{"formula": "TlNi(CO3)2", "sg": "R-3", "xc": "r2SCAN+U", "sizes of spin moments (with spin-orbit coupling, Tl) [μB]": 0.21, "sizes of spin moments (with spin-orbit coupling, Ni) [μB]": 1.72}
{"formula": "K2AgAs", "sg": "Cmcm", "xc": "r2SCAN+rVV10", "elastic constant (C44) [GPa]": 23.3, "elastic constant (C55) [GPa]": 8.4, "elastic constant (C66) [GPa]": 7.0}
{"formula": "NpRh3H", "sg": "Pm-3m", "xc": "r2SCAN", "nearest neighbours (Rh–H) [Å]": 2.03, "nearest neighbours (Np–Rh) [Å]": 2.88}
{"formula": "LiPN2", "sg": "I-42d", "xc": "r2SCAN", "electron density of states mass [m_e]": 0.45, "effective density of conduction states at 300 K [per cm³]": 7.6e+18, "distance to the next conduction band [eV]": 2.67, "hole mass [m_e]": 1.3, "hole density of states mass [m_e]": 3.4, "effective density of valence states at 300 K [per cm³]": 1.6e+20}
{"formula": "HgBeSe2", "sg": "Pna21", "xc": "r2SCAN shifted to the HSE06 gap", "refractive index at long wavelengths": 2.71, "electronic permittivity": 7.36, "refractive index at 589 nm": 3.10, "birefringence at long wavelengths": 0.131, "birefringence at 589 nm": 0.238, "onset of direct absorption at 1 per μm [eV]": 1.99}
{"formula": "Y2IrPdC", "sg": "P4/mmm", "xc": "r2SCAN", "resistivity times mean free path along worst axis [×10⁻¹⁶ Ω m²]": 22.7}
{"formula": "Ga4GeS7", "sg": "Pc", "xc": "r2SCAN", "formation energy [eV per atom]": -0.72}
{"formula": "Ba5ZnIn2", "sg": "Pbam", "xc": "r2SCAN", "nearest neighbours (Ba–Zn) [Å]": 3.27, "nearest neighbours (Ba–In) [Å]": 3.63}